At the LDA level, Sr3Ag4Ga4 (Immm, #71) shows a net magnetic moment μ of 0.00 Bohr magnetons per atom.
At the r²SCAN+rVV10 level, La2GeSi2 (Cmcm, #63) (remark: the magnetic order is undecided) shows a net magnetic moment μ of 0.08 Bohr magnetons per atom.
According to r²SCAN+rVV10, GaV3O8 (Cm, #8) (remark: the magnetic order is undecided) has a net magnetic moment μ of 0.17 Bohr magnetons per atom.
According to r²SCAN, Zr3GaC2 (P6_3/mmc, #194) has a net magnetic moment μ of 0.00 Bohr magnetons per atom.